DFT results

interstitial O atom in the vicinity of the a-HfO₂/a-In₂O₃ interface, 3.4 Å deep in the a-HfO₂ layer measured from interface 2, with bonds to 3 Hf and 1 O when charged 0, and to 3 Hf when charged -2 | HISS (remark: one site in one model; shallow levels aren't counted; its depth differs with its charge) | lowest-formation-energy charge state with the Fermi level at the valence band edge of amorphous In₂O₃: 0.00 e | equilibrium charge state at E_F = E_C in a-In₂O₃: -2 e